First-principles data

formula; space group; method; elastic constant (C11) [GPa]; elastic constant (C12) [GPa]; elastic constant (C13) [GPa]; elastic constant (C22) [GPa]; elastic constant (C23) [GPa]; elastic constant (C33) [GPa]
orthorhombic Bi1 P4 Y6; Cmcm; r²SCAN+rVV10; 152; 55.7; 41.5; 123; 53.8; 134